With GGA-PBEsol, we obtain for a two-dimensional (2D) nanosheet of PtTaS3Se a DOS near EF (about ±0.2 eV) of 0.617 states/eV per atom.

With PBE+D3(BJ), we obtain for PtSnTe4 (C2/m, no. 12) a DOS near EF (about ±0.2 eV) of 0.435 states/eV per atom.

Calculations on Pt3Co3Fe2 (P-4m2, no. 115) with GGA-PBEsol yield a DOS near EF (about ±0.2 eV) of 0.842 states/eV per atom, a spin polarisation near the Fermi level of -43.01 % and a largest local magnetic moment (spin contribution) of 2.955 μ_B.

Calculations on HfSi (Cmmm, no. 65) (with the lattice vectors of TiSi) with LAK yield a DOS near EF (about ±0.2 eV) of 0.300 states/eV per atom and an average Fermi velocity of 7.148 10⁵ m/s.

With LDA, we obtain for Ge2SiC (P3m1) (+1.5% biaxial strain in the (0001) plane) (remark: doubtful) a DOS near EF (about ±0.2 eV) of 0.146 states/eV per atom.

With GGA-PBEsol, we obtain for Ru2NiCu (R-3m) a DOS near EF (about ±0.2 eV) of 1.278 states/eV per atom, an average Fermi velocity of 3.159 10⁵ m/s, a Drude ħω_p (rms average over x, y and z) of 6.582 eV, a basal-plane Drude plasma energy ħω_p of 7.385 eV, a c-axis Drude plasma frequency of 4.571 eV and a ⟨ρλ⟩ (orientational average) of 5.364 10⁻¹⁶ Ω m².

With GGA-PBE, we obtain for InTe (Fm-3m) (-1% uniaxial strain along [001]) a DOS near EF (about ±0.2 eV) of 0.502 states/eV per atom, an average Fermi velocity of 9.197 10⁵ m/s, an energy relative to the unstrained structure of 0.679 meV atom⁻¹ and a stress along the uniaxial loading direction (positive for tension) of -0.769 GPa.

With GGA-PBE, we obtain for gamma-CuTi a DOS near EF (about ±0.2 eV) of 0.617 states/eV per atom and an average Fermi velocity of 3.634 10⁵ m/s.

Calculations on MoC (Cmcm, no. 63) with GGA-PBEsol yield a DOS near EF (about ±0.2 eV) of 0.507 states/eV per atom and an average Fermi velocity of 5.811 10⁵ m/s.

With LDA, we obtain for CoNiGeSi (P4mm) (+3% biaxial strain in the (100) plane, other dimensions held) a DOS near EF (about ±0.2 eV) of 0.522 states/eV per atom, an average Fermi velocity of 3.282 10⁵ m/s, an energy relative to the unstrained structure of 26.41 meV atom⁻¹ and an average in-plane stress (tensile positive) of 11.12 GPa.

With PBE+rVV10L, we obtain for MoZrP2 (Imm2, no. 44) (+1.5% strain applied along the [001] axis) a DOS near EF (about ±0.2 eV) of 0.298 states/eV per atom, an energy relative to the unstrained structure of 1.995 meV atom⁻¹ and a stress along the uniaxial loading direction (positive for tension) of 2.616 GPa.

Calculations on Nb2TaTiN4 (P4/mmm, no. 123) (at 6 GPa) with PW91 yield a DOS near EF (about ±0.2 eV) of 0.440 states/eV per atom.

Calculations on CdSbSnBr (Pmmn, no. 59) with vdW-DF-cx yield a DOS near EF (about ±0.2 eV) of 0.267 states/eV per atom.

With WC, we obtain for RuSr2O2S2 (I4/mmm, no. 139) ((110) in-plane biaxial strain of -1.5%) a DOS near EF (about ±0.2 eV) of 0.516 states/eV per atom, a spin polarisation near the Fermi level of -28.91 % and a largest local magnetic moment (spin contribution) of 1.144 μ_B.

Calculations on BiCuH4 (Cmmm, no. 65) with optB88-vdW yield a DOS near EF (about ±0.2 eV) of 0.221 states/eV per atom.

Calculations on V3Co2NiSi3 (P3m1) (+0.8% uniaxial strain along [1-100]) with r²SCAN (remark: doubtful: the cells may differ in a second way, such as a distortion that only some of them made, so their differences needn't come from the stated change) yield a DOS near EF (about ±0.2 eV) of 0.201 states/eV per atom, a spin polarisation near the Fermi level of 79.52 %, a largest local magnetic moment (spin contribution) of 0.783 μ_B, an energy relative to the unstrained structure of -1.359 meV atom⁻¹ and a stress along the uniaxial loading direction (positive for tension) of 1.261 GPa.

Calculations on GeZrCSn (P3m1) with LDA yield a DOS near EF (about ±0.2 eV) of 0.651 states/eV per atom.

Calculations on IrTiGe2 (Pmn21, no. 31) with GGA-PBE yield a DOS near EF (about ±0.2 eV) of 0.632 states/eV per atom.

With revPBE, we obtain for NiPtCoMn (Pmmm, no. 47) a DOS near EF (about ±0.2 eV) of 1.081 states/eV per atom, a spin polarisation near the Fermi level of 31.72 % and a largest local magnetic moment (spin contribution) of 2.914 μ_B.

With r2SCAN+rVV10, we obtain for ZnGeN2 (P-6m2, no. 187) a DOS near EF (about ±0.2 eV) of 0.351 states/eV per atom and an average Fermi velocity of 3.317 10⁵ m/s.

Calculations on Laves phase Bi2Rb with PBE+D3 (remark: doubtful) yield a DOS near EF (about ±0.2 eV) of 0.670 states/eV per atom.

With GGA-PBEsol, we obtain for CuCo (P4/nmm, no. 129) a DOS near EF (about ±0.2 eV) of 0.945 states/eV per atom, an average Fermi velocity of 3.074 10⁵ m/s, a spin polarisation near the Fermi level of -59.44 %, a polycrystalline shear modulus in the Voigt-Reuss-Hill approximation of 77.30 GPa, a VRH Young's modulus of 204.3 GPa and an elastic constant C11 of 325.0 GPa.

Calculations on MnCoB2 (Pmn21) with revPBE yield a DOS near EF (about ±0.2 eV) of 0.500 states/eV per atom, a spin polarisation near the Fermi level of -47.61 % and a largest local magnetic moment (spin contribution) of 1.642 μ_B.

Calculations on monoclinic BiBaO3 (C2/m, no. 12) ((100) in-plane biaxial strain of +2%) with GGA-PBEsol yield a DOS near EF (about ±0.2 eV) of 0.038 states/eV per atom.